Computed values

atomic nitrogen on the cobalt (0001) surface with all fcc hollow sites occupied by hydrogen, surface coverage 1.19 /nm² by r2SCAN+rVV10 (remark: at best metastable, as a reacted form is lower in r2SCAN+rVV10) => closest bonding distance of adsorbate N to surface Co 1.77 Å